Simulation summary

| Compound | Space group | System | Functional | Result | experimental value |
|---|---|---|---|---|---|
| Bi2MgTe4 | Fd-3m | - | r2SCAN+rVV10 | E_form -0.4 eV/atom | - |
| Ge3As2Te3 | R3m | - | rev-vdW-DF2 | E_form 0.0 eV/atom | - |
| V2O5 (divanadium pentoxide) | P42/m | temperature: 300 | Boltzmann equation in the hybrid HSE06 | HSE06 average phonon linewidth-to-frequency ratio at 300 K 11.9 % | - |
| LiSiB | F-43m | - | r²SCAN | modulus of rigidity 143 GPa; Young's modulus E 308 GPa | - |
| YSc2Au6 | Immm | (211) face | r²SCAN | vacuum work function 3.8 eV | - |
| rock-salt lanthanum monoarsenide | Fm-3m | - | r2SCAN+rVV10 | total magnetic moment per atom 0.0 μ_B/atom | - |
| Ti4SiN3 | P63/mmc | - | phonons alone in r2SCAN, at 300 K | r2SCAN electron mean free path at 300 K, including any spin-orbit correction 3.4 nm; phonon-limited electrical resistivity at 300 K 36.88 μΩ·cm | - |
| AlGe8Sb | R3m | (0001) face | r2SCAN+rVV10 | surface energy γ 1.1 J/m^2 | - |
| ScInO3 | R-3 | - | HSE | calculated minimum direct band gap 5.13 eV; calculated band gap including spin-orbit coupling 4.92 eV; ρ 5.68 g/cm^3; E_hull (compound itself excluded from the hull) 39 meV atom⁻¹ | - |
| MoOF4 | P4/n | - | r²SCAN | E_form -2.6 eV/atom | MoOF4 (P21/c): formation enthalpy -1380 kJ/mol |
| FeNbO4 | P-421m | - | r2SCAN+U, with HSE06's ε∞ | low-frequency dielectric constant 98 | - |
| MnGe3O8 | Immm | - | r²SCAN | ρ 5.97 g/cm^3; E_hull (compound itself excluded from the hull) 5 meV atom⁻¹; cohesive energy (E_coh) 4.99 eV/atom | - |